Calculated properties

1. CaMgTaN3 [P21/m], (100) surface, 11.5 Å thick film: BEEF-vdW calculated band gap 0.32 eV
2. Ta2WS5Se [Cm]: r2SCAN+D3(BJ) calculated band gap 0.00 eV
3. HfZrRuRh [F-43m], (110) surface, 9.1 Å film: PBEsol calculated band gap 0.00 eV
4. TiIrPdCu [F-43m], (110) surface, 8.5 Å thick film: HSE06 calculated band gap 0.00 eV
5. Rb4Hg2O [C2/m], (010) surface, 6.3 Å thick film: HSE06 calculated band gap 0.00 eV
6. FeCoSn2 [P4/mmm]: PBEsol calculated band gap 0.00 eV
7. Ba8AuIn2 [C2/m], (001) surface, 7.6 Å thick film: HSE06 calculated band gap 0.00 eV
8. ordered Ge0.75Si0.25 [I-42d], (110) surface, 7.9-Å-thick slab passivated with hydrogen: HSE06 calculated band gap 1.80 eV
9. KTl [P63/mmc], (10-10) surface, 13.9 Å film: HSE06 calculated band gap 0.00 eV
10. CaPtGa2, (010) film, about 10 Å thick, with Eu for the outermost Ca: PBEsol+SOC calculated band gap 0.00 eV
11. V5Ge [Cmmm], (010) surface, 6.1 Å film: PBEsol calculated band gap 0.00 eV
12. ordered Hf1.5Zr0.5NbVN4 [P1]: PBEsol calculated band gap 0.00 eV
13. Ni3Sb [Pm-3m]: HSE03 calculated band gap 0.00 eV
14. AgCd2GaSe4 [Cm], (010) surface, 10.4 Å thick film: PBEsol+D3(BJ) calculated band gap 0.99 eV [experiment: bulk AgCd2GaSe4 (phase not stated): band gap 1.7 eV (293 K, approximate value)]
15. Zr2Sn3Se10 [C2/m], sheet, 2 layers: r2SCAN+D3(BJ) calculated band gap 0.88 eV
16. Y2Hf2Ir3 [R-3m]: HSE06 calculated band gap 0.00 eV
17. Hf2N [P-3m1], (10-10) surface, 16.7 Å film: r2SCAN calculated band gap 0.00 eV
18. ordered Bi2Te0.5Se2.5 [Cm]: r2SCAN+rVV10 calculated band gap 0.48 eV
19. ordered KAuSe0.25S1.75 [Imm2]: DD-PBE0 calculated band gap 2.15 eV
20. Sc7Co2Se2 [Imm2], (010) surface, 6.9 Å thick film: LDA calculated band gap 0.00 eV
21. Fe4Co [P-3m1], (0001) surface, 19.2 Å thick film: HSE12 calculated band gap 0.00 eV
22. As4S3Te3 [Cm], sheet, 2 layers: HSE06@PBE calculated band gap 0.53 eV
23. Sc3Te4 [C2/m], (110) surface, 7.8 Å thick film: HSE06 calculated band gap 0.00 eV
24. ordered Mo0.25W0.75O2F2 [Imm2]: HSE06 calculated band gap 3.92 eV